Task: estimate the r2SCAN+rVV10 shifted to the HSE06 gap result for tetragonal Ba<sub>2</sub>CaO<sub>2</sub>I<sub>2</sub> (I4/mmm).
Answer: refractive index at long wavelengths 1.99, electronic permittivity 3.95, refractive index at 589 nm 2.03, birefringence at long wavelengths 0.020, birefringence at 589 nm 0.025 and Abbe number 30

Q: What does r²SCAN give for monoclinic La<sub>6</sub>N<sub>5</sub>F (C2/m)?
A: The wavelength (dip in reflectance) is 700 nm and the reflectance (dip in reflectance) is 3 %.

Task: estimate the r2SCAN+rVV10 result for triclinic C<sub>18</sub>H<sub>17</sub>F<sub>3</sub>N<sub>2</sub> (P-1).
Answer: formation energy -0.17 eV per atom

Q: What does r2SCAN+rVV10 shifted to the HSE06 gap give for triclinic C<sub>20</sub>H<sub>20</sub>CoN<sub>2</sub>O<sub>8</sub> (P-1)?
A: The refractive index at long wavelengths is 1.80, the electronic permittivity is 3.23, the refractive index at 589 nm is 1.87, the birefringence at long wavelengths is 0.326, the birefringence at 589 nm is 0.448 and the onset of direct absorption at 1 per μm is 2.65 eV.

Task: estimate the r2SCAN+rVV10 result for orthorhombic Ba<sub>3</sub>GaAs<sub>3</sub> (Cmce).
Answer: formation energy -1.24 eV per atom

Q: What does r²SCAN give for tetragonal Sc<sub>2</sub>TaRu<sub>5</sub>B<sub>2</sub> (P4/mbm)?
A: The states at Fermi level with spin-orbit coupling is 0.60 per eV per atom and the cohesive energy with spin-orbit coupling is 6.48 eV/atom.

Q: What does r²SCAN give for V2Mn3Ga (Cmmm)?
A: The elastic constant (C11) is 217 GPa, the elastic constant (C12) is 10.7 GPa, the elastic constant (C13) is 56.0 GPa, the elastic constant (C22) is 220 GPa, the elastic constant (C23) is 67.6 GPa and the elastic constant (C33) is 155 GPa.

Task: estimate the r2SCAN+rVV10 result for monoclinic C<sub>7</sub>H<sub>11</sub>CuI<sub>2</sub>N<sub>2</sub> (C2/m).
Answer: theoretical band gap 1.56 eV

Task: estimate the r²SCAN result for orthorhombic CdNpO<sub>4</sub> (Cmmm).
Answer: hole mass (along b) 43 m_e

Task: estimate the r²SCAN result for cubic Ba<sub>4</sub>Cu (Pm-3m).
Answer: nearest neighbours (Ba–Cu) 3.26 Å and nearest neighbours (Ba–Ba) 4.61 Å

Task: estimate the HSE result for cubic Al<sub>12</sub>Si (Im-3).
Answer: theoretical band gap 0.00 eV

Q: What does r2SCAN+rVV10 give for rhombohedral K<sub>4</sub>HgSb<sub>2</sub> (R-3m)?
A: The field gradient Vzz (Sb) is 24.6 ×10²¹ V/m², the field gradient's asymmetry (Sb) is 0.00, the quadrupole coupling size (Sb) is 323 MHz and the highest NQR line (Sb) is 96.8 MHz.

Task: estimate the r²SCAN result for orthorhombic Sr<sub>5</sub>YIn<sub>6</sub> (Immm).
Answer: reflectance (450 nm) 60 %, reflectance (550 nm) 59 %, reflectance (633 nm) 60 % and reflectance (650 nm) 60 %

Task: estimate the r²SCAN result for YMgSn (Pnma).
Answer: resistivity times mean free path along worst axis 39.8 ×10⁻¹⁶ Ω m² and spin polarisation of current 14 %

Task: estimate the r²SCAN result for orthorhombic Sc<sub>6</sub>Ni<sub>2</sub>Ag (Immm).
Answer: nearest neighbours (Ni–Ni) 2.46 Å, nearest neighbours (Sc–Ni) 2.51 Å and nearest neighbours (Sc–Ag) 2.81 Å

Q: What does r²SCAN give for monoclinic SrZnF<sub>4</sub> (P2<sub>1</sub>/c)?
A: The hole mass (along b) is 3.3 m_e, the hole mass (at 8° from [101]) is 4.9 m_e and the hole mass (at 9° from [10−1]) is 7.9 m_e.

Q: What does r²SCAN give for rhombohedral CaPd<sub>4</sub>GaSn<sub>2</sub> (R-3m)?
A: The resistivity times mean free path along worst axis is 18.7 ×10⁻¹⁶ Ω m².

Task: estimate the r²SCAN result for Li4CdGe2S7 (Cc).
Answer: band centre from the valence band top (filled shells, S 3p) -1.64 eV

Task: estimate the r2SCAN+rVV10 result for monoclinic AgCoTe<sub>4</sub> (C2/m).
Answer: volume 24.9 Å³ per atom

Q: What does r²SCAN give for Cr2CoNi9 (P4/mmm)?
A: The mean Bader charge (Cr) is 0.83 e, the mean Bader charge (Co) is 0.25 e and the mean Bader charge (Ni) is -0.21 e.

Task: estimate the r²SCAN result for monoclinic KYP<sub>2</sub>S<sub>7</sub> (P2<sub>1</sub>/c).
Answer: energy above hull 0.0 meV/atom, cohesive energy 4.01 eV/atom and density 2.57 g/cm³

Task: estimate the r2SCAN+rVV10 result for Ba2PoO (P4/nmm).
Answer: mean electron effective mass 0.37 electron masses

Task: estimate the r²SCAN result for tetragonal Ta<sub>6</sub>VMo (I4/mmm).
Answer: net magnetic moment 0.00 μB per atom

Q: What does r²SCAN give for Pd12PtAg3 (P4/mmm)?
A: The plasma frequency is 4.81 eV, the rms Fermi velocity is 3.67 ×10⁵ m/s, the resistivity times mean free path is 10.2 ×10⁻¹⁶ Ω m², the lowest plasma frequency is 4.51 eV, the highest plasma frequency is 4.96 eV and the resistivity times mean free path along best axis is 9.70 ×10⁻¹⁶ Ω m².